Calculated properties

A surface Ta atom (bonded to H and 3 N, and to S of the adsorbate; level with the adsorbate-free surface's top heavy atom) beside reacted EtSH (split into C2H5 (on Ta), S (on Ta) and H (on Ta)) on bare θ-TaN(0001), ending in Ta (coverage 1.12 per nm²) was studied in r2SCAN on r2SCAN+rVV10 geometries (remark: the surface is metastable, as it has a lower form; other products may be lower), where its Bader charge on Ta in the ground state equals 1.19 e and its QTAIM charge of Ta in the presence of the core hole, including the hole's charge equals 0.57 e.

An O atom (bonded to 2 In and 2 Zn; 3.28 Å from the defect) at an O vacancy with one H 3.2 Å away (charge -1; as H on metal; the missing O was bonded to 3 In and 1 Ga; the metals nearest to the vacant site are Zn at 1.4 Å, In at 1.8 Å, In at 2.3 Å, Ga at 3.0 Å and Ga at 3.5 Å) in low-density a-InGaZnO$_4$ (ρ = 5.53 g/cm³) was studied in LAK on r2SCAN geometries (remark: such values missed their lab check; a learned potential made the glass; metals trap two of the electrons, and in HSE06 such forms are almost never as stable as charge +1; includes a lasting rearrangement of the glass), where its oxygen-17 quadrupolar coupling C_Q equals 2.56 MHz.

the surface step Al(CH$_3$)$_2$Cl(ads) → Al(CH$_3$)Cl(ads) + CH$_3$(ads) on Al/Ni-terminated NiAl(110) with a preadsorbed CH$_3$ coverage of 7.5 nm⁻² (0.94 nm² cell) was studied in r2SCAN+rVV10//rev-vdW-DF2 (remark: the same calculation in rev-vdW-DF2 missed its lab check on clean surfaces' barriers; the layer has a lower arrangement that the search missed; the barrier may be far too high, as the path may not begin at the reactant's lowest pose; the saddle has no imaginary mode on a rigid slab; the layer rearranges into a higher form than its reference, and a lower one may exist), where its saddle-point energy with respect to the gaseous reactant equals 0.44 eV.

the polar Pca2₁ phase of ZrO$_2$ with 6.25 cat.% In and compensating vacancies on 1.56% of O sites ((001) film at 0% biaxial strain, one quasi-random Zr30In2O63 cell, uniform polarization reversal with oxygen crossing the cation planes, through Pbcm) was studied in DFT (PBEsol) (remark: the same calculation in r2SCAN+rVV10 missed its lab check; real films switch at far lower fields), where its intrinsic E$_c$ from the steepest slope of the path (forward) equals 16.9 MV/cm and its intrinsic coercive field from max. dE/dP along the path, backward switching equals 14.8 MV/cm.

the aqueous cleavage of the Ge-Ge bond of GeH2(GeH3)-GeH3 (a cluster model of germanium) by HF (1 further explicit water, etchant at 1 mol/L, direct path with no adduct) was studied in ωB97M-V/SMD//B3LYP-D4 (remark: this method missed its lab check; the change with temperature is unreliable; ωB97M-V's barriers for Ge and SiGe are far above those from measured etch rates), where its Gibbs free energy barrier at 80 °C (largest rise from the reactants or any preceding minimum) equals 208.2 kJ mol⁻¹ and its log₁₀(k$_{TST}$/s⁻¹) per bond (80 °C, [etchant] = 1 M) equals -17.9.

a Hf monomer on the bare TiN(111) surface with Ti termination was studied in transition-state theory on r2SCAN+rVV10 with rev-vdW-DF2's prefactor (remark: this method missed its lab check on barriers; the search for paths was incomplete; a saddle lies slightly off the traced path; the program warned about an electronic state; the slab's magnetism may be an artefact), where its jump rate per path along the easiest diffusion direction at 25 °C equals 7e+08 s⁻¹, its jump rate per path along the easiest diffusion direction at 100 °C equals 3.1e+09 s⁻¹, its jump rate per path along the easiest diffusion direction at 250 °C equals 1.7e+10 s⁻¹ and its jump rate per path along the easiest diffusion direction at 400 °C equals 4.3e+10 s⁻¹.

An O atom (bonded to 2 In and 2 Zn; 2.88 Å from the defect) at an O vacancy with one H 4.2 Å away (charge -1; as H on metal; the missing O was bonded to 2 In and 2 Zn; the metals nearest to the vacant site are In at 1.6 Å, Zn at 2.0 Å, Zn at 2.5 Å, In at 3.1 Å and Zn at 3.3 Å) in amorphous In-Zn-O with In:Zn = 1:2 was studied in r2SCAN meta-GGA (remark: not checked against measurements; a learned potential made the glass; it may ionize in a larger cell; metals trap two of the electrons, and in HSE06 such forms are almost never as stable as charge +1; without the cell's charged background, about 0.2 eV higher per unit of positive charge; with the core hole its sign may differ), where its initial-state ΔBE(O 1s) vs. the O mean in the defect-free film equals 0.25 eV and its ΔE$_B$(O 1s, initial state) with respect to the same site in the defect-free cell equals 0.08 eV.

Diffusion of interstitial Cl in tantalum disilicide (P6$_2$22, hexagonal) (in the slowest direction, along [001]) was studied in PBEsol + harmonic transition-state theory on rescaled r2SCAN geometries and vibrations (remark: not checked against measurements; one saddle of the network is mostly a move of host atoms, with an assumed prefactor; most of the impurity would be trapped at vacancies, so a measured diffusivity would be lower), where its log₁₀ D (D in m²/s) at 100 °C equals -19.2, its log₁₀ D (D in m²/s) at 400 °C equals -13.9, its log₁₀ D (D in m²/s) at 800 °C equals -11.4, its activation energy for diffusion from the Arrhenius slope at 400 °C equals 0.88 eV and its log10 D$_0$ (D$_0$ in m²/s, T = 400 °C) equals -7.3.

The band of the antisymmetric deformation of CH3 bonded to Si (6 modes per cell) at the reacting site before the step O-SiMe3* + AlMe2(OiPr) → O-AlMe(OiPr)* + SiMe4 (earlier: SiMe3(NMe2) binds at O-H and loses NMe2 as HNMe2) on α-cristobalite SiO$_2$(101) surface with 4.9 single silanol groups per nm² (1.6 nm² cell) was studied in r2SCAN+rVV10 (remark: such values missed their lab check in r2SCAN+rVV10), where its intensity-weighted mean harmonic frequency equals 1456 cm⁻¹ and its harmonic frequency of the deuterated isotopologue (D replacing H) equals 1049 cm⁻¹.

The reaction Fe* + 3 F* + HBr(g) → Fe vacancy + FeF2Br(g) + HF(g) at a top Fe atom (originally bonded to 5 F) on 5-fold site on the FeF$_3$(01$\bar{1}$2) surface (1.33 nm² cell) was studied in r2SCAN+rVV10 (remark: this method missed its lab check on which materials etch), where its overall reaction energy per atom removed equals 4.47 eV.

Within LDA + Kubo-Greenwood on PBEsol geometries, amorphous Ni5Al3 (melt-quenched, begun with parallel moments, atoms at rest, two spin channels in parallel) (remark: the same calculation in PBEsol missed its lab check on glasses; spin mixing could raise it; a learned potential made the glass) is found to have a ρ$_{res}$ of 84.5 micro-ohm cm.

Within r2SCAN molecular dynamics, the recoil ejection of GeH from the surface of Si$_{0.5}$Ge$_{0.5}$(100) with Si-bonded OH and Ge-bonded H on each dimer, placed on alternate sides of the row (kick along the outward normal to the group GeH as a whole, which has 2 Ge-Ge and 1 Ge-Si bonds to the surface and whose Ge lies 2.09 Å below the highest atom, 1.22 nm² cell at 0 K, one trajectory after a recoil of 8.068 eV, the departing fragment being the kicked atoms with any ligands that hung on them, less any that have broken away) is found to have a rise of the departing fragment at 138.87 fs of 3.50 Å and a rise of the departing fragment at 173.37 fs of 4.02 Å.

Within LAK ΔSCF on r2SCAN geometries, an In atom (with a share of the trapped electrons; neighbours O at 2.05, 2.06, 2.18 and 2.39 Å; nearest metal Ga at 2.66 Å; 1.82 Å from the defect) at an O vacancy holding one H (charge -1; as H on metal; the missing O was bonded to 3 In and 1 Ga; nearest metals Ga at 1.6 Å, In at 1.8 Å, In at 2.3 Å, In at 2.7 Å and In at 3.4 Å) in amorphous phase of In-Ga-Zn-O with 3:1:1 cation stoichiometry (remark: not checked against measurements; a learned potential made the glass; metals trap two of the electrons, and in HSE06 such forms are almost never as stable as charge +1; without the cell's charged background, about 0.2 eV higher per unit of positive charge) is found to have an In 3d chemical shift in binding energy, referenced to the average of all In sites in the defect-free film of -0.21 eV.

the bimolecular gas-phase exchange TaH$_3$I$_2$ + SiH$_4$ → TaH$_4$I + SiH$_3$I was studied in CCSD(T)//ωB97X-D3(BJ) (remark: not checked against measurements; the saddle lies below the separated products; its basis overbinds saddles with such heavy atoms, so the barrier is probably too low), where its enthalpic barrier at 298 K from infinitely separated reactants along the singlet reaction path equals 50.0 kJ mol⁻¹.

The etch step *ZrCl + *O + HCl(g) → *ZrCl-Cl + *O-H, where Cl is shared with Zr (HCl splitting its H-Cl bond; once the site has reacted with 1 HCl) on clean monoclinic ZrO$_2$($\bar{1}$11) surface (1.33 nm² cell) was studied in r2SCAN+rVV10, where its reaction ZPE change, ΔZPE_rxn (product minus separated reactants) equals 0.14 eV.

A Ga atom (bonded to 4 O; 3.25 Å from the defect) at an O vacancy (charge +2; the missing O was bonded to 1 In, 1 Ga and 1 Zn; nearest metals Ga at 1.9 Å, Zn at 2.0 Å, In at 2.6 Å, Ga at 3.3 Å and Ga at 3.3 Å) in amorphous phase of In-Ga-Zn-O with 2:1:2 cation stoichiometry was studied in r2SCAN meta-GGA (remark: not checked against measurements; a learned potential made the glass; includes a lasting rearrangement of the glass; without the cell's charged background, about 0.2 eV higher per unit of positive charge; with the core hole its sign may differ), where its initial-state ΔBE(Ga 1s) vs. the Ga mean in the defect-free film equals 0.30 eV and its ΔE$_B$(Ga 1s, initial state) with respect to the same site in the defect-free cell equals -0.02 eV.

Within HSE06 hybrid DFT, a nearest-neighbor $\mathrm{Zn_{Si}}$–$\mathrm{Cr_{i}}$ pair in elemental silicon (charge 0, spin 2, about Cs symmetry, nucleus: Si with 4 Si at 2.33 to 2.36 Å, 4.88 Å from the atom with the most spin) (remark: the isotropic part lacks core polarization) is found to have a ²⁹Si a$_{iso}$ of -9.28 MHz and a ²⁹Si dipolar hyperfine coupling T (A∥ = a$_{iso}$ + 2T) of -0.74 MHz.

MeOH adsorbed on fluorinated bixbyite In2O3(111), with 10.1 F per nm² (coverage 0.56 per nm², intact) was studied in r2SCAN+rVV10 (remark: one of several forms of this termination), where its shortest O_ads–In_surf bond distance equals 2.21 Å, its min. d(H···F), H-bond with the adsorbed molecule's O-H as the donor equals 1.77 Å, its largest change in C-O bond length on adsorption equals 0.030 Å, its largest change in O-H bond length on adsorption equals 0.018 Å and its largest change in C-H bond length on adsorption equals -0.006 Å.

Within PBEsol on r2SCAN geometries, a $\mathrm{Bi_{i}}$ center in Ta$_5$N$_6$ (P6$_3$/mcm, hexagonal) (remark: not checked against measurements; it pushes an atom of Ta off its site) is found to have a heat of solution of Bi from bulk bismuth of 7.59 eV.

Within r2SCAN meta-GGA, the Al-S pair (Al on Ru's site and S on Ru's site) in Ru (P63/mmc) (96-site supercell) (remark: not checked against measurements; the interaction reaches far, so further shells and periodic images may matter; only an order of magnitude, with no vibrational entropy) is found to have a log₁₀ K$_{eq}$ for the pairing reaction X + Y ⇌ XY at 100 °C (dilute limit, concentrations normalized per host atom) of 4.6 and a log₁₀ K$_{eq}$ for the pairing reaction X + Y ⇌ XY at 400 °C (dilute limit, concentrations normalized per host atom) of 2.8.

An O atom (bonded to 3 Al at 1.83 to 1.87 Å; 2.4 Å from the defect's centre; 4.7 Å into the amorphous Al2O3 from the interface) at an O vacancy (charge +2; 3.7 Å into the amorphous Al2O3 from the interface) in a stack of amorphous SiO$_2$ with an amorphous Al$_2$O$_3$ overlayer was studied in PBEsol ΔSCF on HSE06 geometries (remark: atoms' shifts narrowly missed their lab check; one small model of the interface; includes a wider rearrangement of the stack), where its O 1s chemical shift from the average binding energy in the bulk-like region of the amorphous Al$_2$O$_3$ in the absence of the defect equals 0.58 eV, its ΔE$_{init}$(O 1s) relative to the mean binding energy inside defect-free a-Al$_2$O$_3$ equals 0.78 eV and its screening contribution to the O 1s binding-energy shift with respect to the average inside the a-Al$_2$O$_3$ without the defect equals -0.20 eV.

the (V_O + N) complex near the SiO$_2$/4H-SiC interface, polar faces (0.9 Å into the amorphous SiO2 from interface 1, the Si face, (0001), of 4H-SiC against SiO2) was studied in HISS (remark: one site in one model; its rebonding leaves an atom further out short of a bond; the same calculation in HSE06 missed its lab check), where its +1/0 trap level above the valence band edge of 4H-SiC equals 0.15 eV.

Within rev-vdW-DF2, the band of the wag of NH2 bonded to Hf and Si (mixed with the twist of NH2 bonded to Hf and Si; the higher in wavenumber of 2 such; one mode per cell) at the reacting site before the step N-H* + N-Hf(NH2)3* → (N)2Hf(NH2)2* + NH3 (earlier: HfCl4 binds at N-H and loses Cl as HCl, then NH3 replaces the grafted group's Cl with NH2, releasing HCl (three times)) on β-Si3N4(0001) with 6.0 NH2 and 6.0 NH per nm² (1.5 nm² cell) (remark: not checked against measurements) is found to have a per-cell infrared absorption intensity for light polarized normal to the surface of 16 km/mol.

The reaction O-H* + NbF5 → O-NbF4* + HF (first ligand exchange) on monoclinic HfO$_2$($\bar{1}$11) hydroxylated to 2.3 terminal OH/nm² and 2.3 bridging OH/nm² (1.31 nm² cell) was studied in transition-state theory on HSE06-D3(BJ)//r2SCAN+rVV10 (remark: r2SCAN+rVV10 missed its lab check on barriers; other bonds change too; the products lie above the transition state), where its log10 surface reaction rate constant (s⁻¹, from the adsorbed state, 100 °C) equals 0.1, its log10 surface reaction rate constant (s⁻¹, from the adsorbed state, 200 °C) equals 2.8, its log10 surface reaction rate constant (s⁻¹, from the adsorbed state, 300 °C) equals 4.5 and its log10 surface reaction rate constant (s⁻¹, from the adsorbed state, 400 °C) equals 5.8.

Within r2SCAN+rVV10//rev-vdW-DF2, TiI4 adsorbed on Al-terminated γ-TiAl(110) precovered with 3.7 CH3CH(CH2)CH3 per nm² (1.37 nm² cell) (remark: the same calculation in rev-vdW-DF2 missed its lab check on clean surfaces; the surface itself rearranges; the energy of spin polarization is rev-vdW-DF2's; an adsorbed state may be short-lived; may include a further rebuilding of the surface; the slab's lower magnetic state isn't used) is found to have a ΔE$_{ads}$ (negative for stable adsorption) of -0.83 eV.

Within HSE06 ΔSCF on r2SCAN geometries, a Zn atom (with a share of the trapped electrons; neighbours O at 1.91 and 2.03 Å; nearest metal Zn at 2.34 Å; 2.6 Å from the defect) at interstitial H (charge -1; as a hydroxyl; nearest metals Zn at 2.3 Å, Zn at 2.3 Å, Zn at 2.6 Å, In at 2.6 Å and In at 2.6 Å) in amorphous In-Zn-O with In:Zn = 1:5 (remark: not checked against measurements; a learned potential made the glass; metals trap two of the electrons, and in HSE06 such forms are almost never as stable as charge +1; without the cell's charged background, about 0.2 eV higher per unit of positive charge) is found to have a Zn 2p chemical shift in binding energy, referenced to the average of all Zn sites in the defect-free film of 0.64 eV.

Within PBEsol ΔSCF on r2SCAN geometries, a nearest-neighbor $\mathrm{Cd_{Ga}}$–$\mathrm{V_{N}}$ pair in gallium mononitride (charge +2, atom: Cd with 3 N at 2.14 Å, part of the defect) (remark: such values missed their lab check, which had only other elements) is found to have a Cd 3d core-level binding energy shift relative to substitutional Cd on the Ga site in charge state -1 of 1.93 eV.

Fe4 cluster on Cu(100) (lowest flat-lying form) was studied in r2SCAN+rVV10, where its minimum Fe-Fe interatomic distance in the cluster equals 2.34 Å, its minimum distance to surface Cu atoms equals 2.40 Å, its Q$_{Bader}$ of the cluster equals 0.78 e, its net spin magnetization of the cluster by Hirshfeld partitioning equals 12.8 μB and its metal–support adhesion energy of the whole cluster, with the free cluster held in its adsorbed shape (positive if bound) equals 8.57 eV.

Within r2SCAN meta-GGA, vacancy-mediated W diffusion in molybdenum monophosphide (P$\bar{6}$m2, hexagonal) (on Mo's site, paired with a vacancy of Mo) (remark: not checked against measurements; a structure wasn't relaxed in its final electronic state) is found to have a solute–vacancy binding enthalpy at 0 K (positive when the pair is bound) of 0.13 eV.

Within HSE06-D3(BJ)//r2SCAN+rVV10, the ligand transfer F* + BCl3 → Cl* + BFCl2, which hands Cl to a top Sc atom (originally bonded to 5 F; already with 1 Cl in place of as many F) on 5-fold site on the ScF$_3$(100) surface (1.62 nm² cell) (remark: r2SCAN+rVV10 missed its lab check on barriers; a higher saddle may lie on the way; a lower path may exist; other bonds change too; the barrier may be largely the molecule's release from another site; the saddle covers only part of the step; the saddle may be that of another motion) is found to have an E$_a$ from the adsorbed state of 0.93 eV, a transition state energy with respect to the separated reactants of -0.40 eV and an E$_a$,reverse relative to an intermediate of 0.76 eV.

Within DFT (PBEsol), defective BaTiO$_3$ in the perovskite structure with 1 O vacancy and 2 Ba-site Na per 8 f.u. (lowest arrangement found, stress-free, space group Pm, pseudocubic axes a ≤ b ≤ c) (remark: the same calculation in PBEsol on the r2SCAN+rVV10 structure missed its lab check) is found to have an a-axis high-frequency permittivity ε$_∞$ of 6.12, a relative permittivity at optical frequencies for E ∥ b of 5.55 and a cc component of the high-frequency dielectric tensor ε$_∞$ of 5.53.

a missing As atom near the Al$_2$O$_3$/In$_{0.5}$Ga$_{0.5}$As(001) interface, As-terminated on the In$_{0.5}$Ga$_{0.5}$As side (6.8 Å into the In0.5Ga0.5As from interface 1, the upper As-terminated (001) face of In0.5Ga0.5As against Al2O3, at a site bonded to 2 Ga + 2 In) was studied in HISS (remark: one site in one model; the same calculation in HSE06 missed its lab check), where its effective correlation energy U_eff at charge state +2 equals -0.58 eV, its effective correlation energy U_eff at charge state +1 equals 1.36 eV and its effective correlation energy U_eff at charge state 0 equals -0.01 eV.